Computed values

Ba₄Ge₃O₁₀ in I4/mmm, +0.75% [110] uniaxial strain by DFT-PBEsol → energy relative to the unstrained cell 0.558 meV/atom, uniaxial stress, positive in tension 1.821 GPa
bismuth sulfide (Bi₂S₃) in R3̄c, +0.8% [0001] uniaxial strain by DFT-r2SCAN → energy relative to the unstrained cell 0.151 meV/atom, uniaxial stress, positive in tension 0.215 GPa
BaIrSiO6 in P312, -1% uniaxial strain along [11-20] by SevenNet-l3i5 (machine-learned potential) → energy relative to the unstrained cell 0.559 meV/atom, uniaxial stress, positive in tension -1.244 GPa
cadmium mercury zinc selenide (Cd₂Hg₂ZnSe₅) in R3m, ε_biax = +2.4% in the (101̄0) plane, all other strains zero by DFT-PBEsol → energy relative to the unstrained cell 11.19 meV/atom, mean in-plane stress, positive in tension 2.613 GPa
greenockite (CdS), -2% [0001] uniaxial strain by r2SCAN+D3(BJ)-ATM → energy relative to the unstrained cell 1.920 meV/atom, uniaxial stress, positive in tension -1.195 GPa
InGa₃P₂Sb₂ in Pm, -1.5% [100] uniaxial strain by HSEsol → energy relative to the unstrained cell 2.379 meV/atom, uniaxial stress, positive in tension -2.028 GPa
tungsten nitride (WN₂) in Fd3̄m, ε_biax = +3.6% in the (001) plane, all other strains zero by DFT-r2SCAN → energy relative to the unstrained cell 52.60 meV/atom, mean in-plane stress, positive in tension 8.674 GPa
magnesium bismuth oxide (MgBi₂O₆) in P4₂/mnm, +3% uniaxial deformation along [001], cell otherwise fixed by AM05 → energy relative to the unstrained cell 8.680 meV/atom, uniaxial stress, positive in tension 7.500 GPa
Mg2Sn2Se3Te in Cm, -3% biaxial strain in the (100) plane, other dimensions held by PET-OMat-S (machine-learned potential) → energy relative to the unstrained cell 13.41 meV/atom, mean in-plane stress, positive in tension -2.981 GPa
HfTi2Te6 in P-31m, -2% biaxial strain in the (0001) plane by r2SCAN+rVV10 (remark: doubtful) → energy relative to the unstrained cell 6.588 meV/atom
In₄AlP₄Sb in Imm2, +1.5% [010] uniaxial strain by BLYP → energy relative to the unstrained cell 1.424 meV/atom, uniaxial stress, positive in tension 1.097 GPa
baddeleyite-type HfO₂, (010) in-plane biaxial strain of -2% by PET-OMat-S (machine-learned potential) → energy relative to the unstrained cell 7.320 meV/atom, mean in-plane stress, positive in tension -5.027 GPa